Calculated properties

rhombohedral COS (space group No. 160) / r2SCAN+D3(BJ) / energy of formation -0.60 eV per atom